Relaxed structures from a DFT study of Pt on Ge's site at the 90° Shockley partial in Ge (Fd-3m)

They can include metastable forms and reference structures, such as a clean host or a free molecule. Learned potentials proposed many of the starting structures, and made any amorphous part.

The defect in the dipole's cell (Ge575Pt, charge -1, net moment 1 μB), relaxed in r2SCAN:
576
Lattice="19.6666 -19.7399 -0.006 21.9507 19.7399 -0.0039 0 0 16.0607" pbc="T T T"
Ge 17.177 -13.563 0.041
Ge 24.102 -13.56 0.037
Ge 19.489 -12.74 0.032
Ge 26.37 -12.691 0.028
Ge 12.453 -10.283 0.03
Ge 14.792 -9.448 -0.005
Ge 10.13 -6.04 0.046
Ge 32.067 6.054 0.047
Ge 34.403 6.951 0.043
Ge 27.414 9.456 -0.004
Ge 29.754 10.29 0.028
Ge 15.812 12.737 0.001
Ge 22.707 12.747 0.031
Ge 18.089 13.578 0.028
Ge 25.019 13.567 0.042
Ge 21.933 -16.856 0.093
Ge 17.275 -16.026 0.082
Ge 7.798 -6.945 0.05
Ge 10.119 -3.517 0.068
Ge 33.156 -2.988 0.087
Ge 5.271 -2.868 0.109
Ge 36.914 2.876 0.09
Ge 9.04 3.03 0.114
Ge 32.071 3.534 0.075
Ge 4.536 3.728 0.097
Ge 17.979 16.032 0.075
Ge 24.914 16.029 0.085
Ge 20.254 16.869 0.083
Ge 39.572 -0.413 0.154
Ge 2.579 0.423 0.19
Ge 37.186 0.408 0.194
Ge 4.936 -0.408 0.261
Ge 9.489 0.651 0.543
Ge 32.69 -0.618 0.571
Ge 11.865 0.669 1.49
Ge 30.33 -0.654 1.552
Ge 16.453 -0.412 1.764
Ge 23.396 -0.406 1.843
Ge 18.816 0.415 1.829
Ge 25.751 0.421 1.792
Ge 29.775 -10.226 1.938
Ge 32.087 -7.093 1.938
Ge 25.226 -6.992 1.944
Ge 20.663 -6.162 1.944
Ge 27.525 -6.189 1.922
Ge 27.584 -3.751 1.889
Ge 20.773 -3.699 1.905
Ge 13.73 -3.627 1.896
Ge 29.893 -3.041 1.875
Ge 16.134 -2.862 1.891
Ge 23.105 -2.859 1.898
Ge 19.104 2.868 1.889
Ge 26.073 2.871 1.904
Ge 12.309 3.051 1.861
Ge 28.474 3.642 1.914
Ge 21.438 3.708 1.902
Ge 14.622 3.758 1.876
Ge 14.678 6.198 1.917
Ge 21.545 6.17 1.941
Ge 16.977 7.009 1.935
Ge 10.12 7.101 1.937
Ge 12.433 10.235 1.945
Ge 20.657 -13.564 2.046
Ge 15.991 -12.745 2.045
Ge 22.951 -12.734 2.037
Ge 15.969 -10.272 2.007
Ge 22.914 -10.278 1.993
Ge 18.298 -9.454 1.994
Ge 11.287 -9.421 2.04
Ge 25.205 -9.436 1.982
Ge 18.333 -6.988 1.952
Ge 11.303 -6.911 2.042
Ge 34.352 -6.232 2.028
Ge 13.662 -6.113 1.956
Ge 28.542 6.126 1.966
Ge 7.85 6.256 2.046
Ge 30.901 6.927 2.044
Ge 23.876 6.995 1.953
Ge 30.916 9.435 2.041
Ge 16.992 9.459 1.969
Ge 23.907 9.462 1.993
Ge 19.287 10.29 1.988
Ge 26.237 10.28 2.007
Ge 19.243 12.746 2.028
Ge 26.21 12.754 2.043
Ge 21.537 13.574 2.041
Ge 18.47 -16.85 2.096
Ge 20.763 -16.021 2.091
Ge 13.666 -13.586 2.061
Ge 6.585 -6.144 2.063
Ge 34.284 -3.798 2.081
Ge 6.505 -3.669 2.101
Ge 36.51 -2.88 2.097
Ge 8.825 -2.767 2.114
Ge 33.376 2.78 2.116
Ge 5.687 2.896 2.115
Ge 35.695 3.679 2.092
Ge 7.909 3.825 2.109
Ge 21.425 16.032 2.085
Ge 23.719 16.858 2.097
Ge 1.449 -0.419 2.18
Ge 40.706 0.423 2.159
Ge 36.146 -0.427 2.271
Ge 6.051 0.445 2.29
Ge 8.431 -0.324 2.478
Ge 33.769 0.341 2.494
Ge 12.933 -0.309 3.574
Ge 29.277 0.316 3.623
Ge 15.334 0.428 3.748
Ge 19.93 -0.417 3.849
Ge 26.88 -0.415 3.772
Ge 28.628 -9.444 3.948
Ge 28.631 -7.025 3.933
Ge 30.946 -6.32 3.933
Ge 24.115 -6.147 3.946
Ge 30.946 -3.919 3.902
Ge 17.282 -3.697 3.907
Ge 24.22 -3.687 3.908
Ge 19.641 -2.872 3.908
Ge 26.538 -2.863 3.887
Ge 12.56 -2.759 3.896
Ge 22.282 0.428 3.856
Ge 29.648 2.77 3.91
Ge 15.673 2.875 3.876
Ge 22.567 2.883 3.91
Ge 17.992 3.701 3.9
Ge 24.927 3.707 3.917
Ge 11.258 3.932 3.895
Ge 18.091 6.162 3.939
Ge 11.262 6.334 3.932
Ge 13.578 7.036 3.932
Ge 19.494 -12.736 4.048
Ge 26.37 -12.69 4.042
Ge 12.453 -10.282 4.046
Ge 19.462 -10.274 4.006
Ge 26.338 -10.256 3.994
Ge 14.793 -9.448 4.011
Ge 21.773 -9.446 3.996
Ge 14.824 -6.963 3.969
Ge 21.805 -6.985 3.956
Ge 17.177 -6.163 3.954
Ge 25.03 6.174 3.959
Ge 20.404 6.995 3.953
Ge 27.383 6.976 3.976
Ge 13.579 9.454 3.953
Ge 20.432 9.456 3.991
Ge 27.412 9.46 4.014
Ge 15.868 10.271 3.989
Ge 22.744 10.283 4.004
Ge 29.751 10.296 4.047
Ge 15.832 12.705 4.033
Ge 22.706 12.746 4.043
Ge 18.1 13.571 4.046
Ge 21.932 -16.856 4.106
Ge 17.286 -16.019 4.098
Ge 17.183 -13.558 4.058
Ge 24.103 -13.559 4.051
Ge 7.796 -6.941 4.067
Ge 10.13 -6.039 4.062
Ge 10.119 -3.515 4.083
Ge 33.166 -3.012 4.113
Ge 5.271 -2.868 4.121
Ge 36.93 2.88 4.112
Ge 9.04 3.028 4.129
Ge 32.089 3.529 4.088
Ge 4.536 3.728 4.11
Ge 32.074 6.051 4.061
Ge 34.407 6.954 4.062
Ge 25.019 13.567 4.055
Ge 17.997 16.024 4.098
Ge 24.914 16.029 4.097
Ge 20.268 16.866 4.105
Ge 39.625 -0.412 4.19
Ge 2.578 0.422 4.193
Ge 37.272 0.42 4.248
Ge 4.934 -0.408 4.268
Ge 32.721 -0.637 4.571
Ge 9.486 0.65 4.56
Ge 30.355 -0.653 5.55
Ge 11.863 0.667 5.506
Ge 16.454 -0.412 5.784
Ge 25.773 0.421 5.807
Ge 27.531 -6.182 5.937
Ge 20.777 -3.697 5.919
Ge 27.592 -3.743 5.901
Ge 13.73 -3.626 5.912
Ge 29.905 -3.038 5.891
Ge 16.134 -2.861 5.908
Ge 23.109 -2.856 5.911
Ge 23.411 -0.404 5.855
Ge 18.817 0.417 5.852
Ge 19.102 2.871 5.907
Ge 26.082 2.872 5.917
Ge 12.308 3.049 5.878
Ge 28.485 3.637 5.927
Ge 21.437 3.709 5.923
Ge 14.621 3.756 5.893
Ge 14.679 6.195 5.936
Ge 15.971 -10.271 6.022
Ge 22.918 -10.274 6.008
Ge 29.775 -10.225 5.952
Ge 18.3 -9.452 6.009
Ge 25.208 -9.432 5.997
Ge 32.086 -7.087 5.951
Ge 18.335 -6.987 5.967
Ge 25.23 -6.987 5.958
Ge 20.665 -6.16 5.959
Ge 34.359 -6.244 6.043
Ge 13.662 -6.112 5.972
Ge 28.547 6.123 5.978
Ge 21.544 6.172 5.959
Ge 16.98 7 5.954
Ge 23.875 6.996 5.972
Ge 10.12 7.101 5.952
Ge 16.998 9.446 5.993
Ge 23.905 9.463 6.01
Ge 12.432 10.239 5.957
Ge 19.291 10.284 6.004
Ge 26.235 10.281 6.025
Ge 19.251 12.739 6.045
Ge 18.481 -16.846 6.113
Ge 20.77 -16.016 6.107
Ge 13.67 -13.586 6.078
Ge 20.663 -13.56 6.061
Ge 15.995 -12.744 6.061
Ge 22.955 -12.73 6.052
Ge 11.288 -9.421 6.056
Ge 11.303 -6.91 6.057
Ge 6.582 -6.141 6.079
Ge 34.297 -3.815 6.103
Ge 6.502 -3.667 6.117
Ge 36.521 -2.887 6.112
Ge 8.823 -2.766 6.13
Ge 33.386 2.773 6.13
Ge 5.684 2.896 6.129
Ge 35.702 3.679 6.11
Ge 7.907 3.824 6.123
Ge 7.849 6.256 6.061
Ge 30.906 6.922 6.058
Ge 30.918 9.433 6.054
Ge 26.208 12.755 6.06
Ge 21.544 13.57 6.058
Ge 21.437 16.026 6.103
Ge 23.727 16.857 6.113
Ge 1.481 -0.418 6.198
Ge 40.759 0.431 6.181
Ge 36.172 -0.431 6.279
Ge 6.041 0.443 6.305
Ge 8.424 -0.324 6.494
Ge 33.795 0.333 6.494
Ge 12.93 -0.31 7.59
Ge 29.317 0.318 7.647
Ge 26.912 -0.414 7.785
Ge 15.33 0.427 7.764
Ge 28.634 -7.023 7.947
Ge 30.948 -6.314 7.948
Ge 30.958 -3.912 7.92
Ge 17.286 -3.695 7.922
Ge 24.223 -3.684 7.92
Ge 19.647 -2.87 7.924
Ge 26.541 -2.858 7.9
Ge 12.558 -2.759 7.911
Ge 19.946 -0.416 7.866
Ge 22.307 0.426 7.878
Ge 29.664 2.774 7.924
Ge 15.672 2.873 7.893
Ge 22.576 2.882 7.927
Ge 17.99 3.7 7.918
Ge 24.938 3.701 7.936
Ge 11.257 3.934 7.91
Ge 11.262 6.336 7.947
Ge 13.576 7.041 7.947
Ge 19.464 -10.272 8.022
Ge 26.34 -10.254 8.009
Ge 14.794 -9.447 8.026
Ge 21.774 -9.444 8.011
Ge 28.629 -9.441 7.962
Ge 14.825 -6.962 7.984
Ge 21.808 -6.983 7.971
Ge 17.179 -6.162 7.97
Ge 24.118 -6.144 7.961
Ge 18.092 6.16 7.959
Ge 25.034 6.17 7.975
Ge 20.403 6.996 7.971
Ge 27.388 6.969 7.993
Ge 13.577 9.461 7.968
Ge 20.432 9.457 8.01
Ge 27.414 9.455 8.028
Ge 15.868 10.27 8.005
Ge 22.743 10.284 8.023
Ge 21.934 -16.855 8.124
Ge 17.29 -16.017 8.114
Ge 17.187 -13.556 8.073
Ge 24.103 -13.558 8.067
Ge 19.497 -12.734 8.063
Ge 26.37 -12.689 8.057
Ge 12.455 -10.282 8.061
Ge 7.796 -6.941 8.081
Ge 10.129 -6.038 8.076
Ge 10.117 -3.515 8.099
Ge 33.184 -3.018 8.125
Ge 5.271 -2.867 8.14
Ge 36.938 2.878 8.128
Ge 9.038 3.03 8.144
Ge 32.104 3.521 8.111
Ge 4.537 3.729 8.127
Ge 32.079 6.045 8.075
Ge 34.409 6.952 8.077
Ge 29.751 10.295 8.059
Ge 15.834 12.703 8.053
Ge 22.707 12.747 8.063
Ge 18.104 13.564 8.057
Ge 25.019 13.569 8.074
Ge 18.005 16.013 8.112
Ge 24.915 16.03 8.117
Ge 20.272 16.863 8.116
Ge 39.653 -0.412 8.187
Ge 2.579 0.423 8.222
Ge 37.318 0.422 8.239
Ge 4.934 -0.407 8.293
Ge 32.797 -0.635 8.59
Ge 9.484 0.651 8.574
Ge 11.861 0.668 9.521
Ge 30.423 -0.653 9.569
Ge 16.453 -0.412 9.796
Ge 25.826 0.412 9.84
Ge 27.53 -6.181 9.949
Ge 20.784 -3.696 9.934
Ge 27.593 -3.742 9.91
Ge 13.73 -3.627 9.927
Ge 29.901 -3.026 9.901
Ge 16.134 -2.862 9.923
Ge 23.12 -2.856 9.928
Ge 23.444 -0.406 9.879
Ge 18.815 0.416 9.862
Ge 19.104 2.869 9.922
Ge 26.098 2.867 9.937
Ge 12.306 3.05 9.893
Ge 21.439 3.709 9.936
Ge 14.62 3.757 9.908
Ge 14.678 6.197 9.95
Ge 15.972 -10.271 10.037
Ge 22.917 -10.276 10.023
Ge 29.775 -10.221 9.968
Ge 18.3 -9.452 10.024
Ge 25.207 -9.433 10.012
Ge 32.085 -7.074 9.971
Ge 18.337 -6.986 9.982
Ge 25.231 -6.987 9.973
Ge 20.667 -6.159 9.974
Ge 13.663 -6.112 9.987
Ge 28.502 3.626 9.951
Ge 28.553 6.116 9.995
Ge 21.545 6.172 9.974
Ge 16.978 7.004 9.972
Ge 23.876 6.996 9.986
Ge 10.12 7.104 9.967
Ge 16.995 9.451 10.012
Ge 23.907 9.462 10.025
Ge 12.43 10.249 9.974
Ge 19.289 10.288 10.022
Ge 26.237 10.28 10.039
Ge 18.476 -16.85 10.131
Ge 20.767 -16.02 10.124
Ge 13.671 -13.595 10.091
Ge 20.66 -13.563 10.078
Ge 15.993 -12.746 10.074
Ge 22.953 -12.732 10.069
Ge 11.288 -9.419 10.069
Ge 11.303 -6.909 10.071
Ge 34.36 -6.233 10.06
Ge 6.584 -6.143 10.095
Ge 34.275 -3.802 10.144
Ge 6.503 -3.668 10.134
Ge 36.517 -2.899 10.112
Ge 8.823 -2.766 10.146
Ge 33.403 2.691 10.131
Ge 5.686 2.897 10.146
Ge 35.69 3.667 10.121
Ge 7.908 3.826 10.14
Ge 7.849 6.257 10.077
Ge 30.908 6.928 10.066
Ge 30.919 9.435 10.065
Ge 19.246 12.743 10.066
Ge 26.209 12.754 10.076
Ge 21.54 13.573 10.076
Ge 21.431 16.03 10.122
Ge 23.723 16.859 10.133
Ge 1.462 -0.417 10.225
Ge 36.227 -0.44 10.243
Ge 40.728 0.424 10.213
Ge 6.046 0.445 10.324
Ge 8.427 -0.324 10.511
Ge 33.882 0.23 10.57
Ge 12.93 -0.309 11.604
Ge 29.449 0.287 11.716
Ge 26.984 -0.437 11.817
Ge 15.331 0.427 11.777
Ge 30.952 -3.874 11.94
Ge 17.286 -3.696 11.936
Ge 24.231 -3.688 11.938
Ge 19.647 -2.871 11.936
Ge 26.556 -2.872 11.923
Ge 12.559 -2.759 11.926
Ge 19.94 -0.417 11.875
Ge 22.298 0.426 11.879
Ge 29.69 2.76 11.948
Ge 15.672 2.874 11.906
Ge 22.576 2.882 11.938
Ge 17.991 3.701 11.932
Ge 24.939 3.702 11.945
Ge 11.257 3.934 11.925
Ge 19.461 -10.276 12.036
Ge 26.34 -10.252 12.024
Ge 14.795 -9.446 12.04
Ge 21.773 -9.447 12.026
Ge 28.63 -9.434 11.976
Ge 14.827 -6.962 11.999
Ge 21.808 -6.985 11.986
Ge 28.635 -7.014 11.961
Ge 30.945 -6.283 11.962
Ge 17.18 -6.162 11.984
Ge 24.119 -6.148 11.977
Ge 18.092 6.161 11.974
Ge 25.035 6.17 11.988
Ge 11.261 6.336 11.962
Ge 13.576 7.04 11.961
Ge 20.403 6.997 11.986
Ge 27.389 6.97 12.004
Ge 13.575 9.46 11.98
Ge 20.431 9.458 12.025
Ge 27.415 9.456 12.042
Ge 15.864 10.277 12.025
Ge 22.744 10.285 12.037
Ge 21.933 -16.855 12.14
Ge 17.28 -16.026 12.129
Ge 17.18 -13.563 12.088
Ge 24.104 -13.558 12.082
Ge 19.492 -12.739 12.079
Ge 26.371 -12.687 12.072
Ge 12.458 -10.278 12.074
Ge 7.797 -6.944 12.097
Ge 10.13 -6.039 12.092
Ge 10.118 -3.516 12.114
Ge 33.121 -2.823 12.078
Ge 36.923 2.868 12.138
Ge 32.113 3.532 12.083
Ge 4.536 3.729 12.143
Ge 32.085 6.051 12.073
Ge 34.41 6.959 12.084
Ge 29.753 10.292 12.074
Ge 15.824 12.713 12.071
Ge 22.706 12.747 12.077
Ge 18.095 13.573 12.079
Ge 25.019 13.568 12.089
Ge 17.99 16.024 12.123
Ge 24.914 16.03 12.132
Ge 20.262 16.866 12.137
Ge 5.271 -2.868 12.155
Ge 39.61 -0.413 12.232
Ge 2.578 0.422 12.239
Ge 9.039 3.029 12.159
Ge 4.934 -0.408 12.308
Ge 37.246 0.402 12.279
Pt 32.553 -0.48 12.492
Ge 9.486 0.651 12.59
Ge 11.862 0.669 13.536
Ge 30.449 -0.677 13.746
Ge 16.453 -0.412 13.809
Ge 25.798 0.41 13.82
Ge 27.584 -3.767 13.943
Ge 20.78 -3.699 13.948
Ge 13.731 -3.627 13.942
Ge 29.877 -3.041 13.947
Ge 16.135 -2.861 13.937
Ge 23.115 -2.859 13.94
Ge 23.425 -0.408 13.876
Ge 18.816 0.416 13.874
Ge 19.104 2.869 13.935
Ge 26.093 2.864 13.943
Ge 12.307 3.05 13.908
Ge 28.496 3.632 13.95
Ge 21.439 3.708 13.948
Ge 14.621 3.757 13.922
Ge 22.913 -10.28 14.039
Ge 29.773 -10.22 13.981
Ge 18.298 -9.456 14.039
Ge 25.202 -9.44 14.028
Ge 32.076 -7.077 13.973
Ge 18.335 -6.989 13.997
Ge 25.224 -6.998 13.99
Ge 20.665 -6.162 13.988
Ge 27.521 -6.197 13.97
Ge 13.663 -6.113 14.001
Ge 28.552 6.118 14.006
Ge 14.678 6.197 13.964
Ge 21.545 6.171 13.988
Ge 16.978 7.004 13.986
Ge 23.877 6.996 13.999
Ge 10.119 7.105 13.981
Ge 16.994 9.451 14.025
Ge 23.907 9.463 14.039
Ge 12.429 10.247 13.984
Ge 19.287 10.289 14.037
Ge 18.473 -16.85 14.145
Ge 20.764 -16.02 14.139
Ge 13.66 -13.592 14.102
Ge 20.658 -13.564 14.092
Ge 15.987 -12.75 14.089
Ge 22.951 -12.735 14.083
Ge 15.968 -10.275 14.052
Ge 11.288 -9.421 14.084
Ge 11.303 -6.911 14.087
Ge 34.327 -6.184 14.051
Ge 6.585 -6.144 14.11
Ge 6.504 -3.669 14.149
Ge 34.239 -3.73 14.073
Ge 36.492 -2.88 14.128
Ge 35.685 3.668 14.131
Ge 7.849 6.257 14.091
Ge 30.911 6.917 14.076
Ge 30.92 9.428 14.081
Ge 26.237 10.28 14.053
Ge 19.244 12.745 14.079
Ge 26.21 12.754 14.09
Ge 21.539 13.572 14.091
Ge 21.428 16.029 14.135
Ge 23.721 16.857 14.147
Ge 8.824 -2.767 14.161
Ge 1.463 -0.419 14.24
Ge 40.73 0.426 14.225
Ge 33.344 2.794 14.15
Ge 5.686 2.897 14.161
Ge 7.909 3.826 14.155
Ge 36.029 -0.445 14.265
Ge 6.047 0.444 14.339
Ge 8.428 -0.324 14.527
Ge 33.58 0.336 14.476
Ge 12.932 -0.309 15.619
Ge 29.244 0.313 15.689
Ge 26.865 -0.425 15.832
Ge 15.332 0.427 15.792
Ge 26.53 -2.873 15.935
Ge 12.56 -2.759 15.941
Ge 19.938 -0.418 15.887
Ge 22.296 0.425 15.89
Ge 15.672 2.874 15.921
Ge 17.991 3.699 15.946
Ge 11.258 3.936 15.94
Ge 26.338 -10.257 16.04
Ge 21.77 -9.449 16.041
Ge 28.628 -9.445 15.995
Ge 14.824 -6.963 16.014
Ge 21.803 -6.989 16.002
Ge 28.631 -7.027 15.981
Ge 30.947 -6.326 15.985
Ge 17.178 -6.164 15.999
Ge 24.112 -6.151 15.992
Ge 30.946 -3.929 15.954
Ge 17.284 -3.696 15.951
Ge 24.215 -3.692 15.956
Ge 19.646 -2.872 15.951
Ge 29.636 2.766 15.966
Ge 22.574 2.881 15.951
Ge 24.936 3.702 15.954
Ge 18.092 6.159 15.987
Ge 25.034 6.17 16.001
Ge 11.262 6.338 15.977
Ge 13.577 7.042 15.975
Ge 20.404 6.996 15.999
Ge 27.388 6.971 16.017
Ge 13.574 9.462 15.993
Ge 20.432 9.457 16.038
Ge 15.857 10.293 16.027
Ge 19.459 -10.278 16.052
Ge 22.744 10.284 16.051
